Simulation summary

| Compound | Symmetry | Case | Functional | Remark | Result |
|---|---|---|---|---|---|
| TaAs | I41md | free-standing 0.59 nm thick (001) film, 4 atomic layers, unlike faces with the top one Ta-terminated | r2SCAN | magnetic here, unlike the bulk, perhaps spuriously | largest atomic magnetic moment 0.32 μB; lowest atomic magnetic moment (negative if opposed to the largest) -0.04 μB; net sum of the atomic magnetic moments (per 4-atom cell) 0.27 μB |
| C-for-Se substitution in suspended single-layer penta-PdSe2 | - | - | HSE06 | a hybrid suits the metal reservoir poorly; a lower bound, as the guest's own compounds aren't counted; not checked against measurements | formation energy when neutral (Se-rich, with C from graphite) 3.52 eV; formation energy when neutral (Pd-rich, with C from graphite) 2.87 eV |
| reaction CH2Cl2⁺(g) → CH2Cl(g) + Cl⁺(g) | - | - | ωB97M-V//ωB97X-D3(BJ) | not checked against measurements | dissociation energy at 0 K 5.38 eV |
| amorphous In-Ga-Zn oxide (In:Ga:Zn = 3:1:2) | - | O atom (bonded to 3 In; to 3 In and 1 Ga without the defect; 2.76 Å from the defect) at interstitial H (charge +1; as a hydroxyl; nearest metals In at 2.6 Å, In at 2.6 Å, In at 2.7 Å, Ga at 2.8 Å and Ga at 2.9 Å) | r2SCAN | such values missed their lab check; a learned potential made the glass | quadrupole coupling C_Q of ¹⁷O 3.52 MHz; field-gradient asymmetry η 0.09 |
| polar orthorhombic (Pca21) ZrO2 with Ca on 3.12% of the cation sites and compensating vacancies on 1.56% of the O sites | - | (001) film at -2% biaxial strain, one quasi-random Zr31CaO63 cell | PBEsol | not checked against measurements | mean static permittivity (at fixed strain) 24.8; static permittivity normal to the film (at fixed strain) 27.9; mean optical permittivity 5.45; static permittivity along the long axis a (at fixed strain) 21.1; static permittivity along b (at fixed strain) 25.5; static permittivity along the polar axis c (at fixed strain) 27.9 |
| bare Ru(0001) surface versus a methylated amorphous SiO2 surface used to model SiOCH, with 2.8 Si-CH3 and 1.4 OH per nm² | - | initial uptake of tricarbonyl(trimethylenemethane)ruthenium after the inhibitor butylamine (100 Pa; a layer with a one-molecule gap in each cell wherever it stays), precursor gas at 10 Pa | transition-state theory on optB88-vdW//r2SCAN+rVV10 (no better than guessing on published processes) | r2SCAN+rVV10 missed its lab check on sticking probabilities; first steps on ideal surfaces, not a film's selectivity; one patch of a glass that a learned potential made; the slab may have a lower form; this approach missed its lab check on selectivity; uptake on Ru(0001) may be too high; uptake on SiOCH may be too low | log10 of the uptake rate on Ru(0001) over that on SiOCH (150 °C) 8.2 |
| CH3C(CH2)C(CH2)CH2 on Ru(10-15) | - | - | RPBE//rev-vdW-DF2 | the same calculation in rev-vdW-DF2 missed its lab check | formation energy (against CH4(g) and H2(g)) 5.39 eV |
| tungsten (W) | Im-3m, #229 | off-center C_W | r2SCAN + defect scattering theory | spin-orbit coupling would change it | residual resistivity in the dilute limit 12.8 μΩ cm per at.% |
| a-HfO2 (6.7 OH/nm²) | - | Cl atom (bonded to Ta; accepting an H bond from O; one of 3 alike) of intact adsorbed TaCl5, 0.84 nm⁻² coverage | HSE06 ΔSCF on r2SCAN+rVV10 geometries | its lab check passed, but had no case like this; one small patch, and a learned potential made the glass; a bond of the surface opens | core-level Cl 2p3/2 binding energy (from the vacuum level of the adsorbate-free surface, calibrated to one measured line) 203.04 eV |
| electron-induced ion-pair dissociation of gaseous GeCl3(OAc) into the GeCl3⁻ anion and a rearranged OAc⁺ cation | - | - | PBE0-D3(BJ)//ωB97X-D3(BJ) | not checked against measurements | thermochemical threshold energy at 0 K 7.64 eV |
| reaction AlF* + H* → Al* + HF* on Al-terminated γ-TiAl(110) | - | - | rev-vdW-DF2 | this method puts whole depositions too far uphill | reaction energy (each species adsorbed separately) 2.59 eV |
| removal of one chlorine atom from an isolated BCl(NH2)2 molecule to leave B(NH2)2 | - | - | CCSD(T)//ωB97X-D3(BJ) | not checked against measurements | bond dissociation energy at 0 K 5.29 eV |
| Si(001)-2x1 with a chemisorbed H layer | - | band of the Ge-H stretch of GeH2 bonded to two Si (the higher in wavenumber of 2 such; one mode per cell) at the reacting site before the step H* + H* → H2(g) (with both atoms from the first of two neighbouring top atoms that aren't dimerised (SiH-H and GeH-H); each site atom also has an outer H), supercell cross-section 2.4 nm² | PBEsol | not checked against measurements; rough, from few k-points | infrared intensity (per cell, summed over both in-plane directions) 160 km/mol |
| α-quartz silica | - | Fe(Si) center, charge 0, spin 2, about C2 symmetry, nucleus: O with 1 Si at 1.62 Å and 1 Fe at 1.76 Å, 1.76 Å from the atom with the most spin, mean of 2 alike | HSE06 | - | principal ¹⁷O hyperfine value (smallest in size) -9.03 MHz; principal ¹⁷O hyperfine value (middle in size) -15.9 MHz; principal ¹⁷O hyperfine value (largest in size) -24.0 MHz; core-polarization part of the isotropic ¹⁷O hyperfine coupling 4.14 MHz |
| Si(100)-(2×1), with one H on each dimer atom versus amorphous SiO2 with 4.1 OH per nm² | - | initial uptake of tricarbonyl(1,3-cyclohexadiene)ruthenium with no inhibitor, precursor at 10 Pa | transition-state theory on rev-vdW-DF2//r2SCAN+rVV10 (no better than guessing on published processes) | this method missed its lab check on sticking probabilities; first steps on ideal surfaces, not a film's selectivity; one patch of a glass that a learned potential made; the limits are for a further step that takes 1 s or no time; the slab has a lower form; this approach missed its lab check on selectivity; uptake on SiO2 may be too low | lower limit of log10 of the uptake rate on H-terminated Si over that on SiO2 (150 °C) -11.1; lower limit of log10 of the uptake rate on H-terminated Si over that on SiO2 (250 °C) -9.3; lower limit of log10 of the uptake rate on H-terminated Si over that on SiO2 (350 °C) -7.6; upper limit of log10 of the uptake rate on H-terminated Si over that on SiO2 (150 °C) 0.3; upper limit of log10 of the uptake rate on H-terminated Si over that on SiO2 (250 °C) 2.3; upper limit of log10 of the uptake rate on H-terminated Si over that on SiO2 (350 °C) 2.0 |
| amorphous InGaZnO4 | - | In atom (bonded to 5 O; 3.89 Å from the defect) at an O vacancy holding one H (charge +1; as H on metal; the missing O was bonded to 1 In, 1 Ga and 1 Zn; nearest metals Zn at 1.9 Å, Ga at 2.0 Å, In at 2.2 Å, Ga at 2.6 Å and Ga at 2.9 Å) | HSE06 on r2SCAN geometries | such values missed their lab check, which had only other elements; a learned potential made the glass | quadrupole coupling C_Q of ¹¹⁵In 321 MHz |
| 180° domain wall on the (10-10) plane in wurtzite Al0.741Mg0.130Ti0.130N | - | zigzag IDB*, single disorder realization, 216 sites | r2SCAN on r2SCAN+rVV10 geometries | not checked against measurements | wall energy 182 mJ/m²; mean barrier for the wall to move one step, held flat 368 mJ/m² |
| the gas-phase dissociative ionization e⁻ + ZnCpEt → ZnEt + Cp⁺ + 2 e⁻ | - | - | r2SCAN-D4//ωB97X-D3(BJ) | not checked against measurements | thermochemical threshold energy at 0 K 11.08 eV |
| pre-reaction complex of the gas-phase protolysis InF3 + N2H4 → In(NH2NH)F2 + HF | - | spin multiplicity 1 | PBE0-D3(BJ)//ωB97X-D3(BJ) | not checked against measurements | enthalpy at 298 K relative to the separated reactants -144.2 kJ/mol |
| a-Al2O3 (7.2 OH/nm²) | - | reaction C4H10O3P* + H* → C4H10 + HO3P* at a full inhibitor layer of butylphosphonic acid (bound by BuPO3H2 + OH* → PC4H10O3* + H2O; 5.4 per nm²), simulation cell cross-section 1.11 nm² | ωB97M-V//r2SCAN+rVV10 | r2SCAN+rVV10 missed its lab check on layers' densities and losses; a higher saddle may lie on the way; one patch of a glass that a learned potential made; other bonds change too; the slab has a lower form | activation barrier 3.27 eV |
| amorphous multicomponent oxide with In, Ga and Zn cations in a mole ratio of 2:1:1 | - | O atom (bonded to 4 In; 3.89 Å from the defect) at an O vacancy holding one H (charge +1; as H on metal; the missing O was bonded to 3 In and 1 Ga; nearest metals In at 2.0 Å, Ga at 2.0 Å, In at 2.7 Å, In at 3.3 Å and Ga at 3.6 Å) | r2SCAN | not checked against measurements; a learned potential made the glass; without the cell's charged background, about 0.2 eV higher per unit of positive charge; with the core hole its sign may differ | initial-state O 1s binding-energy shift (relative to its element's mean in the defect-free film) 0.04 eV; initial-state O 1s binding-energy shift (relative to the same atom without the defect) 0.06 eV |
| gas-phase ion-pair formation e⁻ + Hf(OMe)3 → Hf(OMe)2⁺ + OCH3⁻ + e⁻ | - | - | ωB97M-V//ωB97X-D3(BJ) | not checked against measurements | thermochemical threshold energy at 0 K 9.57 eV |
| surface reaction CH3CO_ads → CH3C_ads + O_ads on NiSi(111), Ni/Si termination | - | - | optB88-vdW//rev-vdW-DF2 | not checked against measurements | reaction energy (each species adsorbed separately) -0.78 eV |
| the gas-phase dissociation HfI(NMe2)3 → HfI(NMe2)2 + NMe2 | - | - | B2GP-PLYP-D3(BJ)//ωB97X-D3(BJ) | not checked against measurements | bond dissociation energy at 0 K 4.39 eV |